{"formula": "AgIn3As2Se2", "sg": "P-4m2", "xc": "SevenNet-l3i5 (machine-learned potential)", "formation enthalpy [eV per atom]": -0.34}